r2SCAN meta-GGA predicts that NbNi12Sb3 in P4/mmm, No. 123 (remark: the magnetic order is undecided) has a largest atomic moment of 0.25 μB, a magnetisation of 0.00 T, a size of the spin polarisation at Fermi level of 0.00 % and a lead of parallel spins over the best other order of 0.0 meV per magnetic atom.
r2SCAN meta-GGA predicts that Li5Ni2Fe5O12 in C2, No. 5 has a largest atomic moment of 3.88 μB, a magnetisation of 0.49 T and a lead of parallel spins over the best other order of -109 meV per magnetic atom.